crystal; space group; case; measured; functional; remark; result
Y3MgAl; No. 63; -; -; PBEsol; -; net magnetic moment 0.0 μB/atom
CuAlSeS; No. 9; temperature: 600, carriers: holes, doping: 19; -; r²SCAN; -; "mobility of holes at 600 K by AMSET along the second-best axis 8 cm²/(V s); share of polar phonons in the pure crystal's scattering of holes at 600 K 96 %; rate at which polar phonons scatter holes in the pure crystal at 600 K 115.0 per ps; mobility with 10¹⁹ holes per cm³ at 600 K by AMSET 7 cm²/(V s); conductivity with 10¹⁹ holes per cm³ at 600 K by AMSET 12 S/cm; peak power factor with holes at 600 K by AMSET along the best axis 9.5 μW/(cm K²)"
ordered ZnTe0.5S0.5; No. 122; -; -; r2SCAN+rVV10; -; "binding energy of the lowest exciton with the ions' screening 0.0171 eV; radius of the lowest exciton with the ions' screening 41.9 Å; phonon energy under which nine tenths of the ions' screening lies 40 meV; share by which the ions weaken the binding of the lowest exciton, be it direct or indirect 45 %"
Ca3Bi2V3O14; No. 2; -; -; r²SCAN; -; formation energy -2.5 eV/atom
(11-20) Sc3AlO6 surface; No. 148; -; -; r²SCAN; -; surface energy 1.6 J/m2
KYGeS4; No. 4; -; -; r²SCAN; -; formation energy -1.5 eV/atom
AuCu3-type YbSn3; -; -; -; r²SCAN; -; net magnetic moment 0.0 μB/atom
Li8TaNb7O24; R3; -; -; HSE06; -; formation energy -2.7 eV/atom
Mg3Ga2Se6; R3; -; -; r2SCAN+rVV10; -; "density 3.98 g/cm³; energy above competing phases 55 meV/atom; cohesive energy 3.59 eV/atom"
wurtzite ZnTe; P63mc; -; -; DD-RSH-CAM with spin-orbit coupling; -; calculated excess of the least direct gap over the band gap by DD-RSH-CAM 0.00 eV
PrAgAl2; No. 166; -; -; r²SCAN; -; bulk modulus 83 GPa
Cu5GeP; No. 123; -; -; r²SCAN; -; "root-mean-square Fermi velocity 8.37 10⁵ m/s; plasma frequency along a 6.26 eV; plasma frequency along b 6.26 eV; plasma frequency along c 5.56 eV"
Sm2Ge2O7; C2/m; -; -; HSE06; -; volume 15 Å³/atom
(100) anatase-type zirconium(IV) oxide surface; -; -; ZrO2 (monoclinic, P21/c): mean surface energy = 1.9 J/m² (surface enthalpy, derived from calorimetric data); r²SCAN; -; surface energy 1.1 J/m2
AlTi3N2; No. 194; -; -; r²SCAN; -; formation energy -1.5 eV/atom
ZnInGeAs3; No. 8; -; -; r2SCAN+rVV10; -; "transmittance of daylight through a film 10 nm thick 37 %; plasmonic quality −ε1/ε2 at 633 nm 0.00; reflectance at 633 nm 38 %; contrast of the reflectance between polarisations at 633 nm 6 points"
CaPt5Si2; Immm; -; -; r²SCAN; -; formation energy -0.9 eV/atom
Ca2Hf7O16; No. 148; temperature: 300, grain: 20, mass of: Ca, mass: 87.6; -; Boltzmann equation in r2SCAN, with Ca's mass set to 87.6; -; "share of the lattice thermal conductivity that is tunnelling between modes at 300 K by the Boltzmann equation in r2SCAN, with one element's mass changed 14.09 %; share of the heat-carrying phonons' scattering that is by four-phonon collisions at 300 K by the Boltzmann equation in r2SCAN, with one element's mass changed 5.6 %; free path beyond which half of the heat is carried at 300 K by the Boltzmann equation in r2SCAN, with one element's mass changed 38.2 nm; lattice thermal conductivity along a at 300 K by the Boltzmann equation in r2SCAN, with one element's mass changed 4.62 W/(m K); lattice thermal conductivity along b at 300 K by the Boltzmann equation in r2SCAN, with one element's mass changed 4.62 W/(m K); lattice thermal conductivity along c at 300 K by the Boltzmann equation in r2SCAN, with one element's mass changed 4.67 W/(m K)"
Ge2MoO6; No. 15; -; -; HSE06, on the structure from r2SCAN+U+rVV10; -; electronic permittivity 3.71
ordered Fe5Ga0.5Al2.5; No. 97; -; -; r²SCAN; the magnetic order is undecided; net magnetic moment 1.5 μB/atom
Ba4Bi2O; No. 107; temperature: 600, bands: hse06, carriers: holes, doping: 19; -; strained cells' stresses (r2SCAN); -; longitudinal modulus, as AMSET was given it 58 GPa
lithium strontium orthosilicate; No. 152; -; -; the Bethe-Salpeter equation (on r2SCAN's bands); -; "binding energy of the lowest singlet exciton by the Bethe-Salpeter equation 1.077 eV; height of the lowest singlet exciton above the lowest triplet 171.0 meV; best-polarised oscillator strength of the first bright exciton 0.264 per nm³; total oscillator strength of the first bright exciton 0.18 per nm³; separation of the lowest singlet from the first that isn't dark 113 meV; height of the first bright exciton above the lowest singlet 221 meV"
Ho2Co3Ga5; No. 72; -; -; r²SCAN; -; "shear modulus 63 GPa; Young's modulus 158 GPa"
Tl2BeGeTe4; No. 121; -; -; r2SCAN+rVV10; -; "density 7.04 g/cm³; energy above competing phases 19 meV/atom; cohesive energy 3.12 eV/atom"